## missing O atom near the interface of amorphous HfO₂ with amorphous In₃GaZn₂O₈, 3.3 Å from interface 1 in a-HfO₂, coordinated by 4 Hf
HISS results
remark: one site in one model; shallow levels aren't counted; a nearby site is lower; a lower state of another sort isn't counted; includes a wider rearrangement of the stack; a lower structure may be missing
stable charge state across the a-In₃GaZn₂O₈ band gap: 2 e

## an O vacancy near the interface of amorphous Al2O3 on amorphous In3GaZn2O8, 3.2 Å into the amorphous Al2O3 from interface 1, at a site bonded to 3 Al
DFT-r2SCAN results
remark: one site in one model; shallow levels aren't counted; a lower structure may be missing
stable charge state across the a-In₃GaZn₂O₈ band gap: 2 e